Calculated properties

vertical In2Se3-up/MgPSe3 heterostructure of monolayers; r2SCAN+rVV10 with HSE06 band edges; electron barrier from MgPSe3 into In2Se3-up: -1.80 eV
vertical tin monoxide/gallium selenide heterostructure of monolayers; r2SCAN+rVV10 with HSE06 band edges; electron barrier from GaSe into SnO: 1.21 eV
vertical PtTeSe/zirconium diselenide heterostructure of monolayers; r2SCAN+rVV10 with HSE06 band edges; electron barrier from ZrSe2 into PtTeSe: 0.354 eV
vertical HfSeS/bismuth oxybromide heterostructure of monolayers; r2SCAN+rVV10 with HSE06 band edges; electron barrier from BiOBr into HfSeS: 0.100 eV
vertical Mo0.25W0.75Se2/WSSe heterostructure of monolayers; r2SCAN+rVV10 with HSE06 band edges; electron barrier from WSSe into Mo0.25W0.75Se2: -0.265 eV
vertical Mo0.5W0.5Te2/molybdenum diselenide heterostructure of monolayers; r2SCAN+rVV10 with HSE06 band edges; electron barrier from MoSe2 into Mo0.5W0.5Te2: 0.122 eV
vertical antimonene/mercuric iodide heterostructure of monolayers; r2SCAN+rVV10 with HSE06 band edges; electron barrier from HgI2 into antimonene: 0.367 eV
vertical MgAl2Se4/phosphorene heterostructure of monolayers; r2SCAN+rVV10 with HSE06 band edges; electron barrier from phosphorene into MgAl2Se4: 0.553 eV
vertical lead(II) oxide/ZnPS3 heterostructure of monolayers; r2SCAN+rVV10 with HSE06 band edges; electron barrier from ZnPS3 into PbO: 1.54 eV
vertical Mo0.5W0.5S2/PtTeSe heterostructure of monolayers; r2SCAN+rVV10 with HSE06 band edges; electron barrier from PtTeSe into Mo0.5W0.5S2: 0.514 eV
vertical WSSe/WTeSe heterostructure of monolayers; r2SCAN+rVV10 with HSE06 band edges; electron barrier from WTeSe into WSSe: 0.567 eV
vertical HfSeS/tin monosulfide heterostructure of monolayers; r2SCAN+rVV10 with HSE06 band edges; electron barrier from SnS into HfSeS: -1.54 eV
vertical SnSb2Te4/MoSeTe heterostructure of monolayers; r2SCAN+rVV10 with HSE06 band edges; electron barrier from MoSeTe into SnSb2Te4: -0.934 eV
vertical gallium telluride/zirconium trisulfide heterostructure of monolayers; r2SCAN+rVV10 with HSE06 band edges; electron barrier from ZrS3 into GaTe: 1.00 eV
vertical lanthanum oxyiodide/mercuric iodide heterostructure of monolayers; r2SCAN+rVV10 with HSE06 band edges; electron barrier from HgI2 into LaOI: 1.43 eV
InOCl on SiH; r2SCAN+rVV10 with HSE06 band edges; electron barrier from SiH into InOCl: -1.83 eV